Computed values

Compound, System, Method, Remark, Binding energy (positive if bound) relative to interstitial H 7.0 Å into the 4H-SiC (Fermi level at the VBM of 4H-SiC) [eV], Binding energy (positive if bound) relative to interstitial H 7.0 Å into the 4H-SiC (Fermi level at mid-gap of 4H-SiC) [eV]
C_Si–H complex near the interface between SiO2 and the polar faces of 4H-SiC, "3.8 Å into the 4H-SiC from interface 2, the C face, (000-1), of 4H-SiC against SiO2", DFT (r2SCAN), one site in one model; the passivant doesn't stay bonded at the defect; not checked against measurements, 1.72, 1.98